Calculated properties

Formula & Symmetry & Theory & Total (electronic + ionic) dielectric constant \\
\hline
Ge3P4 & P-43m & r2SCAN meta-GGA & 15.6 \\